Simulation summary

According to HSE06 hybrid DFT, Ni replacing Si in disilicon dinitride oxide [Cmc21, no. 36] (spin magnetic moments of 4 and 3 μB in charge states 0 and -1, respectively) (remark: the spin is unsure) has a mass-weighted displacement ΔQ between charge states 0 and -1 of 1.11 amu^½ Å and a largest atomic displacement between the 0 and -1 charge states of 0.10 Å.
According to HISS, Cr replacing Hf in ordered Hf0.5Zr0.5O2 [Pc, no. 7] (spin magnetic moments of 2 and 3 μB in charge states 0 and -1, respectively) has a mass-weighted displacement ΔQ between charge states 0 and -1 of 2.52 amu^½ Å and a largest atomic displacement between the 0 and -1 charge states of 0.25 Å.
According to r2SCAN meta-GGA, Fe on Y's site in cubic Y2O3 [Ia-3] (on the Y site with 6 O neighbours at a mean 2.28 Å, net spin 3 μB at charge +2 and 4 μB at charge +1) has a mass-weighted displacement ΔQ between charge states +2 and +1 of 2.51 amu^½ Å and a largest atomic displacement between the +2 and +1 charge states of 0.33 Å.
At the r2SCAN meta-GGA level, Ge on Ga's site next to interstitial N in wurtzite GaN [P63mc] (net spin 1 μB at charge +1 and 0 μB at charge 0) shows a mass-weighted displacement ΔQ between charge states +1 and 0 of 2.23 amu^½ Å and a largest atomic displacement between the +1 and 0 charge states of 0.22 Å.
According to HSE06 hybrid DFT, a near-interface O vacancy in a-SiO2/β-Ga2O3(-201) (2.9 Å into β-Ga2O3 from interface 1, site bonded to 4 Ga) (remark: one site in one model; not converged with the cell's size; this method missed its lab check; includes rebonding) has a mass-weighted displacement ΔQ between charge states +2 and 0 of 15.6 amu^½ Å.
According to DD-r2SCAN, a pair made of H at an interstitial site and a vacant As site in zincblende gallium arsenide (total magnetization 0 μB (charge 0) and 1 μB (charge -1), defect in a metastable atomic configuration at charges 0 and -1) (remark: one charge is never the lowest (negative U)) has a mass-weighted displacement ΔQ between charge states 0 and -1 of 5.19 amu^½ Å and a largest atomic displacement between the 0 and -1 charge states of 0.55 Å.
At the r2SCAN meta-GGA level, W at an interstitial site in alpha-aluminum oxide (spin magnetic moments of 0 and 1 μB in charge states +4 and +3, respectively) (remark: the same atoms are lower as another defect; one charge is never the lowest (negative U); the spin is unsure; it has rearranged away from the named sites) shows a mass-weighted displacement ΔQ between charge states +4 and +3 of 1.70 amu^½ Å and a largest atomic displacement between the +4 and +3 charge states of 0.14 Å.
According to HISS, N replacing O in rutile germania (spin-polarized, total moment 0 μB at charge state +5 and 1 μB at charge state +4, not the lowest-energy structure but a metastable one at charge state +4) (remark: it has rearranged away from the named sites; the same atoms are lower as another defect; an unsure charge correction) has a mass-weighted displacement ΔQ between charge states +5 and +4 of 2.74 amu^½ Å and a largest atomic displacement between the +5 and +4 charge states of 0.28 Å.
At the DD-r2SCAN level, Ca on Ga's site in beta-Ga2O3 [C2/m] (on the Ga site with 6 O neighbours at a mean 2.00 Å, net spin 1 μB at charge 0 and 0 μB at charge -1) shows a mass-weighted displacement ΔQ between charge states 0 and -1 of 2.93 amu^½ Å and a largest atomic displacement between the 0 and -1 charge states of 0.24 Å.
At the r2SCAN meta-GGA level, a pair made of Li at an interstitial site and Zr replacing Si in quartz (silica) [P3221, no. 154] (spin magnetic moments of 0 and 1 μB in charge states +1 and 0, respectively) shows a mass-weighted displacement ΔQ between charge states +1 and 0 of 3.22 amu^½ Å and a largest atomic displacement between the +1 and 0 charge states of 0.29 Å.
At the HSE06 hybrid DFT level, a pair made of H at an interstitial site and a vacant Hf site in baddeleyite-type hafnia (spin magnetic moments of 1 and 0 μB in charge states -2 and -3, respectively) (remark: one charge is never the lowest (negative U)) shows a mass-weighted displacement ΔQ between charge states -2 and -3 of 3.72 amu^½ Å and a largest atomic displacement between the -2 and -3 charge states of 0.63 Å.
At the HISS level, a vacant Zr site in zircon-type ZrSiO4 (spin-polarized, total moment 0 μB at charge state 0 and 1 μB at charge state -1, not the lowest-energy structure but a metastable one at charge state -1) (remark: one charge is never the lowest (negative U)) shows a mass-weighted displacement ΔQ between charge states 0 and -1 of 4.90 amu^½ Å and a largest atomic displacement between the 0 and -1 charge states of 0.61 Å.